formula & space group & method & result \\
\hline
As2 Ba1 O1 Ti2 & P4/mmm & r2SCAN & nearest-neighbour Ti–O distance 2.02 Å; nearest-neighbour Ti–As distance 2.69 Å; nearest-neighbour Ba–As distance 3.44 Å \\
1T-SnSe$_2$ & P$\bar{3}$m1 & r2SCAN+rVV10 & nearest-neighbour Sn–Se distance 2.71 Å \\
MoRuP & Pnma & r2SCAN & nearest-neighbour Ru–P distance 2.30 Å; nearest-neighbour Mo–P distance 2.45 Å \\
S1 Se1 Zn2 & R3m & r2SCAN & nearest-neighbour Zn–S distance 2.33 Å; nearest-neighbour Zn–Se distance 2.42 Å \\
2H-YCuO$_2$ & P6$_3$/mmc & r2SCAN & nearest-neighbour Cu–O distance 1.81 Å; nearest-neighbour Y–O distance 2.28 Å \\
La2Co3 & P-3m1 & r2SCAN+rVV10 & minimum Co–Co interatomic distance 2.37 Å; nearest-neighbour La–Co distance 2.72 Å \\
β-Ga$_2$O$_3$ & C2/m & r2SCAN & nearest-neighbour Ga–O distance 1.83 Å \\
α-MoO3 & Pnma & r2SCAN+rVV10 & nearest-neighbour Mo–O distance 1.67 Å \\
mitrofanovite Pt3Te4 & R-3m & r2SCAN+rVV10 & nearest-neighbour Pt–Te distance 2.61 Å \\
C$_{10}$H$_8$Br$_4$CdN$_2$ & P2$_1$/c & r2SCAN+rVV10 & nearest-neighbour H–C distance 1.08 Å; nearest-neighbour N–C distance 1.34 Å; minimum C–C interatomic distance 1.39 Å; nearest-neighbour C–Br distance 1.89 Å; nearest-neighbour N–Cd distance 2.39 Å; nearest-neighbour H–Br distance 2.69 Å \\
Ba1 Rh1 & P6$_3$/mmc & r2SCAN+rVV10 & minimum Rh–Rh interatomic distance 2.53 Å; nearest-neighbour Ba–Rh distance 3.27 Å \\
LiCe2Br6 & C2/m & r2SCAN+rVV10 & nearest-neighbour Li–Br distance 2.50 Å; nearest-neighbour Ce–Br distance 3.02 Å \\
C4 Hf3 Mo1 & R$\bar{3}$m & r2SCAN & nearest-neighbour Mo–C distance 2.23 Å; nearest-neighbour Hf–C distance 2.30 Å \\
GeVSe4 & P2/m & r2SCAN+rVV10 & nearest-neighbour V–Se distance 2.50 Å; nearest-neighbour Ge–Se distance 2.54 Å \\
beta-BiFeO$_3$ & - & r2SCAN+U & nearest-neighbour Fe–O distance 2.03 Å; nearest-neighbour Bi–O distance 2.28 Å \\
Sr5V3O12F & P63/m & r2SCAN & nearest-neighbour V–O distance 1.70 Å; nearest-neighbour Sr–F distance 2.45 Å; nearest-neighbour Sr–O distance 2.51 Å \\
kesterite Cu$_2$ZnSnS$_4$ & - & r2SCAN & nearest-neighbour Cu–S distance 2.30 Å; nearest-neighbour Zn–S distance 2.34 Å; nearest-neighbour Sn–S distance 2.44 Å \\
Li3Ta12O31 & Pm & r2SCAN & nearest-neighbour Ta–O distance 1.86 Å; nearest-neighbour Li–O distance 1.95 Å \\
Cd2GeSiP4 & I-4 & r2SCAN & nearest-neighbour Si–P distance 2.26 Å; nearest-neighbour Ge–P distance 2.34 Å; nearest-neighbour Cd–P distance 2.56 Å \\
TaNbS4 & Pm & r2SCAN+rVV10 & nearest-neighbour Ta–S distance 2.46 Å; nearest-neighbour Nb–S distance 2.48 Å \\
Fe4 Mn3 O24 V6 & P$\bar{1}$ & r2SCAN+U & nearest-neighbour V–O distance 1.64 Å; nearest-neighbour Fe–O distance 1.89 Å; nearest-neighbour Mn–O distance 2.06 Å \\
N2 Si1 Sr1 & P2$_1$/c & r2SCAN & nearest-neighbour Si–N distance 1.71 Å; nearest-neighbour Sr–N distance 2.58 Å \\
Ag1 Ga1 S1 Te1 & Cc & r2SCAN+rVV10 & nearest-neighbour Ga–S distance 2.30 Å; nearest-neighbour Ag–S distance 2.53 Å; nearest-neighbour Ga–Te distance 2.60 Å \\
PtSeS & R-3m & r2SCAN+rVV10 & nearest-neighbour Pt–S distance 2.42 Å; nearest-neighbour Pt–Se distance 2.48 Å \\
O4 Sn1 Ti1 & Cmmm & r2SCAN & nearest-neighbour Ti–O distance 1.96 Å; nearest-neighbour Sn–O distance 2.04 Å \\
P2 Zr1 & Pnma & r2SCAN & minimum P–P interatomic distance 2.36 Å; nearest-neighbour Zr–P distance 2.71 Å \\
Ti2Te3 & R-3 & r2SCAN+rVV10 & nearest-neighbour Ti–Te distance 2.77 Å \\
CdAlBr4 & P-1 & r2SCAN+rVV10 & nearest-neighbour Al–Br distance 2.27 Å; minimum Cd–Cd interatomic distance 2.62 Å \\
F3 Ir1 & R$\bar{3}$c & r2SCAN & nearest-neighbour Ir–F distance 2.01 Å \\
Nb2 O7 Ti1 & Cm & r2SCAN & nearest-neighbour Ti–O distance 1.73 Å; nearest-neighbour Nb–O distance 1.81 Å \\
wurtz-kesterite Cu$_2$ZnSiS$_4$ & - & r2SCAN & nearest-neighbour Si–S distance 2.14 Å; nearest-neighbour Cu–S distance 2.28 Å; nearest-neighbour Zn–S distance 2.32 Å \\
beta-CrAsO$_4$ & - & r2SCAN+U & nearest-neighbour As–O distance 1.66 Å; nearest-neighbour Cr–O distance 1.93 Å \\